Computed values

bare Cu(111) versus amorphous SiO2 with 4.1 OH per nm², initial uptake of MoCl5 after the inhibitor butanethiol (100 Pa; a layer with a one-molecule gap in each cell wherever it stays), precursor at 10 Pa / transition-state theory on r2SCAN+rVV10 (no better than guessing on published processes) (remark: this method missed its lab check on sticking probabilities; first steps on ideal surfaces, not a film's selectivity; one patch of a glass that a learned potential made; the slab has a lower form; this approach missed its lab check on selectivity) / log10 of the uptake rate ratio of Cu(111) to SiO$_2$ at 250 °C 1.0